Lu2ZrO5 in C2/c, no. 15 / r2SCAN meta-GGA / formation energy -3.77 eV/atom
Cu4WO5 in I4, no. 79 / r2SCAN meta-GGA / formation energy -1.19 eV/atom
Nd6TcO12 in R-3 / r2SCAN meta-GGA / formation energy -3.24 eV/atom
VO2 in I-4m2 / r2SCAN meta-GGA / formation energy -2.44 eV/atom; vs lab value: VO2 (P21/c): formation enthalpy -715.5 kJ/mol (298 K)
CuGaO3 in P2_1/c, no. 14 / r2SCAN meta-GGA / formation energy -1.31 eV/atom
IrV2O5 in Pm / r2SCAN+U / formation energy -1.99 eV/atom
VRh2 in Immm, no. 71 / r2SCAN meta-GGA / formation energy -0.32 eV/atom
WCuSi2 in I4/mmm, no. 139 / r2SCAN meta-GGA / formation energy 0.15 eV/atom